DFT results

Formula & Symmetry & Functional & Static dielectric constant \\
\hline
BaSbO₃ & R-3 & r²SCAN & 50.0 \\